Simulation summary

crystal	case	theory	remark	C_Q(¹⁷O) [MHz]	η_Q
a-InGaZnO4 cooled at a rate of 3 × 10¹² K/s	O atom (bonded to 1 In, 1 Ga and 1 Zn; 3.23 Å from the defect) at interstitial H (charge -1; as H on metal; nearest metals In at 1.8 Å, Zn at 1.9 Å, Zn at 2.1 Å, Zn at 2.3 Å and In at 3.2 Å)	DFT-r2SCAN	such values missed their lab check; a learned potential made the glass; usually not the lowest form at this charge; includes a lasting rearrangement of the glass	3.29	0.11
amorphous InGaZnO_x (In/Ga/Zn molar ratio 4/2/3)	O atom (bonded to 3 In and 1 Ga; 3.70 Å from the defect) at an O vacancy (charge 0; the missing O was bonded to 2 In and 2 Zn; nearest metals In at 2.1 Å, Zn at 2.1 Å, Zn at 2.6 Å, In at 3.2 Å and In at 3.5 Å)	DFT-r2SCAN	such values missed their lab check; a learned potential made the glass; it may ionize in a larger cell; includes a lasting rearrangement of the glass; the sign means little, as η is near 1	-2.19	0.97